| crystal | space group | functional | remark | E$_{f}$ [eV per atom] |
|---|---|---|---|---|
| Mo$_{3}$W$_{2}$Ru | P4/mmm, no. 123 | WC | doubtful: it includes the strain energy of another functional's geometry | 0.1 |